Q: What does r2SCAN meta-GGA give for CaZn6Al [P4/mmm] (remark: metallic, and in good metals electrons carry most of the heat)?
A: The bulk/shear modulus ratio is 2.86, the P-wave velocity V_P is 4.24 km/s, the transverse wave speed c_T is 2.07 km/s, the average speed of sound is 2.33 km/s, the characteristic Debye temperature Θ is 264 K and the κ_L,min is 0.68 W/(m·K).

Task: estimate the r2SCAN+rVV10 result for ikunolite (Bi₄S₃) [R-3m, No. 166] (remark: metallic, and in good metals electrons carry most of the heat).
Answer: bulk/shear modulus ratio 2.27, P-wave velocity V_P 2.74 km/s, transverse wave speed c_T 1.44 km/s, average speed of sound 1.61 km/s, characteristic Debye temperature Θ 157 K and κ_L,min 0.34 W/(m·K)

Q: What does r2SCAN meta-GGA give for Mg3As2 [R-3c]?
A: The bulk/shear modulus ratio is 1.77, the P-wave velocity V_P is 5.26 km/s, the transverse wave speed c_T is 2.99 km/s, the average speed of sound is 3.32 km/s, the characteristic Debye temperature Θ is 350 K and the κ_L,min is 0.78 W/(m·K).

Q: What does r2SCAN meta-GGA give for orthorhombic TlEr₂Cu₃S₅ [Cmcm, No. 63]?
A: The bulk/shear modulus ratio is 1.87, the P-wave velocity V_P is 4.06 km/s, the transverse wave speed c_T is 2.27 km/s, the average speed of sound is 2.52 km/s, the characteristic Debye temperature Θ is 277 K and the κ_L,min is 0.65 W/(m·K).

Q: What does r2SCAN+U give for triclinic Mn₃Cr₂V(PO₄)₆ [P1, No. 1]?
A: The bulk/shear modulus ratio is 2.85, the P-wave velocity V_P is 7.71 km/s, the transverse wave speed c_T is 3.77 km/s, the average speed of sound is 4.24 km/s, the characteristic Debye temperature Θ is 555 K and the κ_L,min is 1.6 W/(m·K).

Q: What does r2SCAN meta-GGA give for Y2SnN [P63/mmc] (remark: metallic, and in good metals electrons carry most of the heat)?
A: The bulk/shear modulus ratio is 1.62, the P-wave velocity V_P is 5.41 km/s, the transverse wave speed c_T is 3.15 km/s, the average speed of sound is 3.49 km/s, the characteristic Debye temperature Θ is 378 K and the κ_L,min is 0.86 W/(m·K).

Task: estimate the r2SCAN meta-GGA result for tetragonal MgCo₄Ge₆ [I-42m, No. 121] (remark: metallic, and in good metals electrons carry most of the heat).
Answer: bulk/shear modulus ratio 1.83, P-wave velocity V_P 5.83 km/s, transverse wave speed c_T 3.28 km/s, average speed of sound 3.65 km/s, characteristic Debye temperature Θ 445 K and κ_L,min 1.2 W/(m·K)

Q: What does r2SCAN meta-GGA give for behierite (TaBO₄)?
A: The bulk/shear modulus ratio is 1.75, the P-wave velocity V_P is 8.12 km/s, the transverse wave speed c_T is 4.63 km/s, the average speed of sound is 5.14 km/s, the characteristic Debye temperature Θ is 741 K and the κ_L,min is 2.3 W/(m·K).

Task: estimate the r2SCAN meta-GGA result for monoclinic CaCu₂In₂ [C2/m, No. 12] (remark: metallic, and in good metals electrons carry most of the heat).
Answer: bulk/shear modulus ratio 3.29, P-wave velocity V_P 3.72 km/s, transverse wave speed c_T 1.73 km/s, average speed of sound 1.95 km/s, characteristic Debye temperature Θ 210 K and κ_L,min 0.52 W/(m·K)

Q: What does r2SCAN+rVV10 give for trigonal AgTa₂S₄ [P3m1, No. 156] (remark: metallic, and in good metals electrons carry most of the heat)?
A: The bulk/shear modulus ratio is 1.99, the P-wave velocity V_P is 3.88 km/s, the transverse wave speed c_T is 2.13 km/s, the average speed of sound is 2.37 km/s, the characteristic Debye temperature Θ is 266 K and the κ_L,min is 0.64 W/(m·K).

Task: estimate the r2SCAN meta-GGA result for monoclinic Ca₂YTaN₄ [P2/m, No. 10].
Answer: bulk/shear modulus ratio 1.34, P-wave velocity V_P 7.30 km/s, transverse wave speed c_T 4.46 km/s, average speed of sound 4.93 km/s, characteristic Debye temperature Θ 618 K and κ_L,min 1.6 W/(m·K)

Task: estimate the r2SCAN meta-GGA result for Mg4PdAu3 [R-3m] (remark: metallic, and in good metals electrons carry most of the heat).
Answer: bulk/shear modulus ratio 2.56, P-wave velocity V_P 3.87 km/s, transverse wave speed c_T 1.96 km/s, average speed of sound 2.20 km/s, characteristic Debye temperature Θ 254 K and κ_L,min 0.65 W/(m·K)